Simulation summary

MgCN2 in R-3m, (11-20)-plane biaxial strain: -1.5% by M06-SX -> calculated E_g (direct) 6.056 eV